Computed values

hexagonal K3B9C19N4 (space group P-6m2)
functional: r2SCAN
formation energy from the elements: -0.35 eV atom⁻¹

tetragonal intermetallic Cu2AuZn2 (space group I4/mmm)
functional: r2SCAN
formation energy from the elements: -0.13 eV atom⁻¹

tetragonal zinc technetium nitride Zn4TcN5 (space group I-4)
functional: HSE06
formation energy from the elements: 0.05 eV atom⁻¹

cubic Sr2PtGeO6 (space group Fm-3m)
functional: r2SCAN
formation energy from the elements: -2.00 eV atom⁻¹

cubic ordered ZnSe0.75S0.25 (space group P-43m)
functional: HSE06
formation energy from the elements: -0.89 eV atom⁻¹

rhombohedral ordered WTe0.5Se1.5 (space group R3m)
functional: r²SCAN+rVV10
formation energy from the elements: -0.47 eV atom⁻¹

alumotantite (aluminum tantalate)
functional: HSE06
formation energy from the elements: -3.04 eV atom⁻¹

Gd6CrO12 (space group R-3)
functional: r2SCAN
formation energy from the elements: -3.26 eV atom⁻¹

orthorhombic Mn3Fe2Ge2Si (space group Cmcm)
functional: r2SCAN
formation energy from the elements: -0.21 eV atom⁻¹

cubic ordered Cd0.75Zn0.25S (space group P-43m)
functional: r2SCAN
formation energy from the elements: -0.84 eV atom⁻¹

triclinic rubidium tin molybdenum selenide RbSn30MoSe32 (space group P1)
functional: r²SCAN+rVV10
formation energy from the elements: -0.48 eV atom⁻¹

PtGaSn (space group F-43m)
functional: r2SCAN
formation energy from the elements: -0.54 eV atom⁻¹

monoclinic nickel orthovanadate (space group P21/c)
functional: HSE06
formation energy from the elements: -1.99 eV atom⁻¹

tetragonal ruthenium tantalum oxide RuTaO4 (space group P-421m)
functional: r2SCAN
formation energy from the elements: -2.24 eV atom⁻¹

Sr2ThGe4O12 (space group P4/nbm)
functional: r2SCAN
formation energy from the elements: -2.55 eV atom⁻¹

monoclinic Ti9Ta3Sn3C8Bi3 (space group Pm)
functional: r2SCAN
formation energy from the elements: -0.70 eV atom⁻¹

monoclinic Hf3GeNbO6(AsO4)3 (space group Cm)
functional: r2SCAN
formation energy from the elements: -2.44 eV atom⁻¹

hexagonal HgMo7Si14N28 (space group P-6m2)
functional: r2SCAN
formation energy from the elements: -1.07 eV atom⁻¹

tetragonal ordered Ba0.875Ca0.125O2 (space group I-42m)
functional: r2SCAN
formation energy from the elements: -2.07 eV atom⁻¹

cubic scandium rhodium selenide ScRhSe (space group F-43m)
functional: r2SCAN
formation energy from the elements: -1.17 eV atom⁻¹

monoclinic CsSi3BP4 (space group P21/m)
functional: vdW-DF-cx
formation energy from the elements: -0.26 eV atom⁻¹

monoclinic scandium hafnium phosphide Sc2Hf3P6 (space group C2/m)
functional: r2SCAN
formation energy from the elements: -1.35 eV atom⁻¹

rhombohedral ZnAlAsS (space group R3m)
functional: r2SCAN
formation energy from the elements: -0.80 eV atom⁻¹

Tm2SiO5 (space group P-1)
functional: r2SCAN
formation energy from the elements: -3.71 eV atom⁻¹

monoclinic zirconia (space group P21/m)
functional: r2SCAN
formation energy from the elements: -3.70 eV atom⁻¹
experimental value: ZrO2 (phase not stated): formation enthalpy -1090 kJ/mol (298 K)

LiAu2TaO4 (space group C2/c)
functional: HSE06
formation energy from the elements: -1.67 eV atom⁻¹

cubic RbSr3Ge2Ta2O12 (space group Pn-3m)
functional: r2SCAN
formation energy from the elements: -2.69 eV atom⁻¹

monoclinic Mg7Ge9O24 (space group P2)
functional: r2SCAN
formation energy from the elements: -2.21 eV atom⁻¹

orthorhombic Ta2Pt3Se4S4 (space group Pbam)
functional: r²SCAN+rVV10
formation energy from the elements: -0.76 eV atom⁻¹

trigonal Mg3W4Se4S4Cl6 (space group P3)
functional: r²SCAN+rVV10
formation energy from the elements: -1.37 eV atom⁻¹

Ti8Ru13Ge7 (space group R3m)
functional: r2SCAN
formation energy from the elements: -0.73 eV atom⁻¹

Hg2Al2C (space group R-3m)
functional: r2SCAN
formation energy from the elements: 0.03 eV atom⁻¹